First-principles data

According to rev-vdW-DF2, the reaction RuO(EtCp)* → Ru(EtCp)* + O* on Ru(10-15) precovered with 11.8 O per nm² (1.35 nm² cell) (remark: the layer rearranges into a higher form than its reference, and a lower one may exist; the search may have missed a lower arrangement of the layer) has a stretched Ru-O bond length in the TS geometry (bond breaking) of 2.51 angstrom, a magnitude of the TS imaginary frequency with the slab atoms held fixed of 138 cm-1, a Bader charge on the adsorbate in the transition state (net) of 0.05 e and a zero-point energy correction to the forward activation energy of -0.03 eV.